According to r²SCAN, ordered Zr0.5Ti0.5O2 (No. 14) has a volume of 11.6 Å³/atom.
At the r²SCAN level, ordered Mg2RhGe0.5Si0.5 (No. 187) shows a states at the Fermi level of 0.22 per eV per atom.
According to r²SCAN shifted to the HSE06 gap, Na4U3TiN8 (C2) has a refractive index at 589 nm (perpendicular to the ab plane) of 2.27, a refractive index at 589 nm (along b) of 2.93 and a refractive index at 589 nm (along a) of 3.17.
At the r²SCAN level, AuLa2Zn3 (No. 25) shows a volume of 23.1 Å³/atom.
According to r²SCAN+rVV10, CsCl-type SrTe has an energy above hull of 250 meV/atom, a cohesive energy of 4.01 eV/atom, a density of 5.37 g/cm³ and a formation energy with spin-orbit coupling of -1.782 eV/atom. Experimentally, SrTe (Fm-3m) has a cohesive energy of 660 kJ/mol (heats of formation). Experimentally, SrTe (rock-salt, Fm-3m) has a density of 4.83 g/cm³.
According to r²SCAN, MoNbW6 (No. 65) has an electrons per atom (filled shells, Nb 4d) of 4.3, a band centre from the Fermi level (filled shells, Nb 4d) of -2.78 eV, an electrons per atom (filled shells, W 5d) of 4.9, a band centre from the Fermi level (filled shells, W 5d) of -2.95 eV, an electrons per atom (filled shells, Mo 4d) of 5.2 and a band centre from the Fermi level (filled shells, Mo 4d) of -3.01 eV.
According to r²SCAN, In5TaZr6 (No. 65) has a states at Fermi level with spin-orbit coupling of 0.63 per eV per atom.
At the r²SCAN level, InMg2Y2 (No. 166) shows a mean Bader charge (Y) of 1.18 e, a mean Bader charge (Mg) of -0.09 e and a mean Bader charge (In) of -2.18 e.
According to r²SCAN, As2CaMnNi (No. 119) has a field gradient Vzz (As) of 8.51 ×10²¹ V/m², a field gradient's asymmetry (As) of 0.97, a quadrupole coupling size (As) of 64.0 MHz and a highest NQR line (As) of 36.7 MHz.
According to r²SCAN+rVV10, C32H18F4 (No. 2) has a formation energy of -0.14 eV/atom.
At the r²SCAN shifted to the HSE06 gap level, Ag5VO4F2 (Amm2) shows a refractive index at 589 nm (along a) of 2.34, a refractive index at 589 nm (along b) of 2.25 and a refractive index at 589 nm (along c) of 2.38.
According to r²SCAN+rVV10, K2S2 (No. 189) has a hole mass (in the ab plane) of 3.7 m_e and a hole mass (along c) of 1.2 m_e.